First-principles data

Crystal; Space group; Case; Functional; Remark; Result
(01-12)-oriented ScAlCO surface; #166; -; r2SCAN; -; ionization potential 3.59 eV
Ba2Cu2O3; #12; -; r2SCANh; without LO-TO splitting; ω_max(Γ) 771 cm⁻¹
Ni3(PO4)(P2O7); #14; -; HSE06; -; volume 11.7 Å³ per atom
Tb2CoGa8; P4/mmm; -; Meep, on r2SCAN; -; "wire-grid polarizer extinction ratio at 193 nm 16.2 dB; 193 nm transmittance as a wire-grid polarizer 31 %"
ZnGeAsP; #9; temperature: 600, bands: hse06, carriers: electrons, doping: 19; strained cells' stresses (r2SCAN); -; P-wave modulus M as provided to AMSET 143 GPa
MgNi4O8; #166; -; HSE06; without scattering by spins, k-mesh untested; "aa component of the lattice thermal conductivity tensor at room temperature (phonon Boltzmann equation, DFT-HSE06) 41.88 W/m·K; lattice thermal conductivity κb at room temperature from HSE06 BTE calculations 41.88 W/m·K; κL along c at room temperature (HSE06, phonon BTE) 8.44 W/m·K; direction-averaged LTC in the isotopically pure limit at room temperature (phonon BTE at the HSE06 level) 31.86 W/m·K; κL along the highest-κL direction (BTE, HSE06, 300 K) 41.88 W/m·K"
rubidium pyroselenite (Rb2Se2O5); #20; -; HSE06+D3; -; "calculated minimum direct energy gap 3.49 eV; calculated band gap with SOC 3.49 eV; mass density 4.19 g/cm³; formation energy with respect to competing phases -10 meV/atom"
SrLaMnSbO6; #7; -; r2SCAN; -; volume 13.2 Å³ per atom